Simulation summary

- ZrAsTe [Immm]: r2SCAN meta-GGA formation energy from the elements -1.02 eV per atom
- SrIr4Ge6 [I-42m]: r2SCAN meta-GGA formation energy from the elements -0.47 eV per atom
- MgPd4Si2 [P42/mnm], no spin: r2SCAN meta-GGA formation energy from the elements -0.59 eV per atom
- K2NaGaP2 [Ibam]: r2SCAN+rVV10 formation energy from the elements -0.60 eV per atom
- SrZnOTe [P6_3mc]: r2SCAN+rVV10 formation energy from the elements -1.84 eV per atom
- La2AgAl3 [R-3m]: r2SCAN meta-GGA formation energy from the elements -0.48 eV per atom
- Mg2MnWO6 [R3]: HSE06 hybrid DFT formation energy from the elements -2.40 eV per atom
- cubic MnZrF6 [Fm-3m]: r2SCAN+U formation energy from the elements -3.64 eV per atom